DFT results

GGA-PBEsol gives a (010) slab of trigonal calcium nickel carbide (Ca2NiC2) (space group P-3m1, no. 164) (6.6 Å thin film) a density of states within about 0.2 eV of the Fermi energy of 0.452 states/eV per atom.

WC gives the (11-20) surface of SrYZn2Ga2 (space group P-3m1) (8.9 Å film) a density of states within about 0.2 eV of the Fermi energy of 0.696 states/eV per atom.

DFT-LDA gives tetragonal platinum boride (PtB) (space group I4/mmm, no. 139) a density of states within about 0.2 eV of the Fermi energy of 0.096 states/eV per atom.

HSE06 hybrid DFT predicts that tetragonal Co-Pt compound CoPt2(110) (space group I4/mmm, no. 139) (3.8 Å thin film) has a density of states within about 0.2 eV of the Fermi energy of 0.387 states/eV per atom, a spin polarization P close to the Fermi level of -25.47 % and a maximum atom-resolved spin moment of 2.574 μB.

r2SCAN meta-GGA gives a (001) surface slab of Ti-Pt-Au compound TiPtAu (slab thickness of about 8 Å, indexed in the ordered cell, Au atoms nearest the surface replaced with Cu) a density of states within about 0.2 eV of the Fermi energy of 0.965 states/eV per atom.

GGA-PBEsol gives tetragonal Pd-Zn compound PdZn3(100) (space group I4/mmm, no. 139) (5.5 Å thin film) a density of states within about 0.2 eV of the Fermi energy of 0.374 states/eV per atom.

r2SCAN meta-GGA gives monoclinic TaNb4Se2S2(001) (space group C2/m, no. 12) (20.8 Å thin film) a density of states within about 0.2 eV of the Fermi energy of 0.456 states/eV per atom.

HSE06 hybrid DFT gives the (010) surface of V3W2Mo3 (space group Immm) (6.5 Å film) a density of states within about 0.2 eV of the Fermi energy of 0.791 states/eV per atom.

GGA-PBEsol predicts that a (100) slab of tetragonal praseodymium copper germanide (PrCu2Ge2) (space group I4/mmm, no. 139) (4.1 Å thin film) has a density of states within about 0.2 eV of the Fermi energy of 1.739 states/eV per atom, a spin polarization P close to the Fermi level of 74.03 % and a maximum atom-resolved spin moment of 2.092 μB.

HSE06 hybrid DFT gives hexagonal lutetium copper silicide (LuCuSi) (space group P63/mmc, no. 194) a density of states within about 0.2 eV of the Fermi energy of 0.253 states/eV per atom.

r2SCAN+SOC gives orthorhombic Pt-Cu compound Pt2Cu(010) (space group Cmcm, no. 63) (11.5 Å thin film) a density of states within about 0.2 eV of the Fermi energy of 1.076 states/eV per atom.

HSE06 hybrid DFT gives the (100) surface of Sc3PdGe3 (space group C2/m) (9.5 Å film) a density of states within about 0.2 eV of the Fermi energy of 0.463 states/eV per atom.